Computed values

| Compound | Case | Theory | Remark | Si 2p core-level shift relative to the same atom in the defect-free structure [eV] |
|---|---|---|---|---|
| SiO$_2$ on (110) silicon | Si atom (bonded to 3 O at 1.60 to 1.64 Å and 1 Si at 2.42 Å; 1.2 Å from the defect's centre; 1.8 Å into the amorphous SiO2 from the interface) at an O vacancy (charge 0; 0.6 Å into the amorphous SiO2 from the interface) in a stack | r2SCAN ΔSCF on HSE06 geometries | atoms' shifts narrowly missed their lab check; one small model of the interface; the frozen core made Si's shifts 12% too large in test molecules | -0.76 |